Calculated properties

When MoW₄Nb (No. 12) (ε_[010] = +3%, uniaxial) is calculated with HISS (remark: without LO-TO splitting), the top zone-centre optical mode is 288 1/cm.

When Sc2InGaN4 (Pm) is calculated with PBE0 (remark: without LO-TO splitting), the top zone-centre optical mode is 662 1/cm.

When LuTaP2 (P63/mmc) is calculated with HISS (remark: without LO-TO splitting), the top zone-centre optical mode is 402 1/cm.

We ran MACE-MPA-0 (machine-learned potential) on Ga₂AgLiSe₄ (No. 82) (remark: without LO-TO splitting) and found that its top zone-centre optical mode is 302 1/cm.